Calculated properties

When Re migration by the interstitial mechanism in TaN in P-62m is calculated with r²SCAN, the Bader atomic charge of rhenium in the transition-state configuration is -0.12 e, the m_Re at the TS is 0 Bohr magnetons, the relaxation volume ΔV_rel at the transition state is 22.3 Å³, the d_min(Re-N) at the TS is 1.99 Å and the d_min(Re-Ta) at the TS is 2.21 Å.
When Re on Ta's site in amorphous Ni50Ta50 (mean over sites) is calculated with r²SCAN (remark: a learned potential made the glass), the atoms-in-molecules (AIM) charge on Re is -0.93 e, the Re Bader volume is 19.1 Å³, the magnetic moment per Re atom is 0 Bohr magnetons and the separation of the rhenium atom from its closest neighbor is 2.50 Å.